First-principles data

Ti3CN2(001) (#71), 4.5 Å film / DFT-r2SCAN / density of states N(E) averaged over approximately EF ± 0.2 eV: 0.289 states/eV per atom
Al10MoNb (#148), v_Mo (q = 0), 48-atom cell, from the pure elements / DFT-r2SCAN / E_form: 3.24 eV